Computed values

1. ZnPCl (P63/mmc): r2SCANh enthalpy of formation -0.75 eV per atom
2. KNaSb2Se4 (P1), (011) surface: r2SCAN+rVV10 γ_surf 0.24 J/m²
3. Mo₂Bi₆TeO₁₈ (P1): r2SCAN, an upper bound potential well depth ΔE of the polar state 17.4 meV atom⁻¹, ferroelectric switching barrier 17.4 meV atom⁻¹
4. Rh₂Fe₂As₂O₉ (Pbam), temperature: 300: Boltzmann equation in PET-OMat, on a structure that the potential relaxed and DFT didn't average lattice thermal conductivity at 300 K from the Boltzmann transport equation with a machine-learned potential 6.23 W/m-K, maximum directional lattice thermal conductivity κ_lat at T = 300 K (BTE with MLIP force constants) 8.01 W/m-K, smallest principal value of the MLIP-based BTE lattice thermal conductivity tensor at 300 K 5.07 W/m-K, max-to-min anisotropy ratio of the phonon thermal conductivity at 300 K from BTE calculations with a machine-learned force field 1.58, directionally averaged lattice thermal conductivity κL of the isotopically pure crystal at 300 K from the phonon BTE with an ML potential 6.23 W/m-K, mean relative phonon linewidth at 300 K (BTE, machine-learning potential) 1.80 %
5. strontium aluminum tantalate (P6₃mc): hybrid DFT (HSE06) calculated Eg^dir 5.08 eV, calculated fundamental gap including spin–orbit effects 5.05 eV, density ρ 6.28 g cm⁻³, formation energy with respect to competing phases 88 meV atom⁻¹
6. CuLi (R3̄m): DFT (r2SCAN) modulus of rigidity (G) 28 GPa, Young's modulus 72 GPa
7. SiTeS (I212121): r2SCAN+rVV10 bulk modulus B 26 GPa
8. CuSeO3 (Pbca): r2SCAN+U enthalpy of formation -0.88 eV per atom; vs observed: formation enthalpy = -431.5 kJ/mol (orthorhombic, 298 K)
9. (011̄2)-oriented CrTi₃P₆O₂₄ surface (R3), treated as non-magnetic: DFT (r2SCAN) γ_surf 0.76 J/m²
10. MgHgSn (F-43m): G0W0@r2SCAN G0W0 quasiparticle lifetime of electrons 2 eV above the Fermi level 8.3 fs, hot-electron inelastic mean free path at 2 eV calculated with G0W0 6.6 nm, hot-electron inelastic mean free path at 5 eV calculated with G0W0 2.6 nm, inelastic lifetime τ of 2 eV holes in the G0W0 approximation 7.8 fs, hole IMFP at 2 eV (G0W0) 6.7 nm
11. (101̄0)-oriented ordered ScSe₀.₅S₀.₅ surface (P6₃/mmc): DFT (r2SCAN) electron work function 3.17 eV
12. Nb₂Ti₂AlN₅ (I4/mmm): DFT (r2SCAN) mean atomic volume 9.9 Å^3/atom
13. ZnTlAlSiAs4 (I-4): r2SCAN+rVV10 enthalpy of formation -0.24 eV per atom
14. TaGe₂P₄ (R3m): r2SCAN+D4 bulk modulus B 50 GPa
15. ReCoN₂ (P6₃/mmc): DFT (r2SCAN) net spin moment 0.00 μB/atom
16. ordered K₁.₅Na₀.₅BeF₄ (P3̄m1): hybrid DFT (HSE06) calculated Eg^dir 9.34 eV
17. Be₄Pb₂O₇ (P6₃mc): DFT (r2SCAN) net spin moment 0.00 μB/atom
18. ordered Sr₀.₇₅Ca₀.₂₅HfO₃ (Pm): hybrid DFT (HSE06) enthalpy of formation -3.45 eV per atom
19. NaBiFeNbO6 (R3): r2SCAN+U calculated energy gap 2.79 eV
20. TiMoSi4 (P4/mmm), spin-orbit: if heavy: DFT (r2SCAN) minimum over directions of the phonon-limited resistivity ρ at 300 K (r2SCAN, with SOC correction if any) 19.95 μΩ·cm, ρ_max/ρ_min over directions (r2SCAN, SOC-corrected where applicable) 1.55, phonon-limited resistivity at 77 K from the Ziman formula (r2SCAN, including any spin-orbit correction) 2.37 μΩ·cm, d ln ρe-ph/dT at T = 300 K (r2SCAN, SOC-corrected where applicable) 0.397 % per K, τ_Drude (300 K, r2SCAN, SOC-corrected where applicable) 10.7 fs, plasma frequency ωp (r²SCAN, with any spin-orbit correction) 4.49 eV
21. Rh₂ZnSe₄ (Fd3̄m): r2SCAN+rVV10 enthalpy of formation -0.59 eV per atom
22. TcMo₂ (I4/mmm): r2SCAN+rVV10 enthalpy of formation 0.05 eV per atom
23. Na₄MgFe₃P₄O₁₆ (P1̄): r2SCAN+U (remark: without LO-TO splitting) ω_max(Γ) 1124 cm-1
24. CdAl2SiP4 (I-42m): DFT (r2SCAN) net spin moment 0.00 μB/atom